We ran mBJ on MgIr2O4 (Fd-3m) (+2% biaxial strain in the (001) plane) (remark: doubtful) and found that its conduction-band effective mass is 0.77 m_0.
When Ga₂AlN₃ (Cc) (-1% biaxial strain parallel to (001)) is calculated with DFT (PBE), the conduction-band effective mass is 0.21 m_0.